Calculations on the Cr$_\text{i}$–Al$_\text{Si}$ complex in Si (charge 0, spin 5/2, about C3v symmetry, nucleus: Si with 4 Si at 2.36 Å, 4.53 Å from the atom with the most spin, mean of 3 alike) with PBEsol on HSE06 geometries (remark: the isotropic part lacks core polarization) yield an isotropic hyperfine interaction with the ²⁹Si nucleus of -4.09 MHz and a silicon-29 dipolar hyperfine coupling constant (A∥ − A$_{iso}$)/2 of -0.13 MHz. Calculations on the O$_\text{i}$–O$_\text{i}$ complex in 4H-SiC (4H polytype, charge -1, spin 1/2, about C1 symmetry, nucleus: Si with 2 O at 1.63 to 1.75 Å and 3 C at 1.87 to 1.95 Å, 1.95 Å from the atom with the most spin) with PBEsol on HSE06 geometries (remark: this charge is never the stable one; the isotropic part lacks core polarization) yield an isotropic hyperfine interaction with the ²⁹Si nucleus of 7.31 MHz and a silicon-29 dipolar hyperfine coupling constant (A∥ − A$_{iso}$)/2 of -3.83 MHz. Calculations on C on N's site next to C on Si's site in β-Si3N4 (P63/m) (charge 0, spin 1/2, on the N site with 3 Si at a mean 1.73 Å, about Cs symmetry, nucleus: Si with 4 N at 1.72 to 1.77 Å, 4.03 Å from the atom with the most spin, mean of 2 alike) with DFT-HSE06 (remark: the isotropic part lacks core polarization) yield an isotropic hyperfine interaction with the ²⁹Si nucleus of -3.96 MHz and a silicon-29 dipolar hyperfine coupling constant (A∥ − A$_{iso}$)/2 of -0.65 MHz. With DD-PBE0 on HSE06 geometries, we obtain for the H$_\text{i}$–Al$_\text{Si}$ complex in sinoite (Si$_2$N$_2$O) (charge -1, spin 1/2, about C1 symmetry, nucleus: Si with 1 O at 1.62 Å and 3 N at 1.71 to 1.73 Å, 2.89 Å from the atom with the most spin) (remark: this charge is never the stable one; the isotropic part lacks core polarization) an isotropic hyperfine interaction with the ²⁹Si nucleus of -1.04 MHz and a silicon-29 dipolar hyperfine coupling constant (A∥ − A$_{iso}$)/2 of -0.53 MHz. Calculations on the Ge$_\text{Si}$–C$_\text{Si}$ complex in alpha-quartz SiO$_2$ (charge +1, spin 1/2, about C1 symmetry, nucleus: Si with 4 O at 1.61 to 1.62 Å, 3.49 Å from the atom with the most spin) with r2SCAN on HSE06 geometries (remark: the isotropic part lacks core polarization) yield an isotropic hyperfine interaction with the ²⁹Si nucleus of 2.61 MHz and a silicon-29 dipolar hyperfine coupling constant (A∥ − A$_{iso}$)/2 of -0.49 MHz.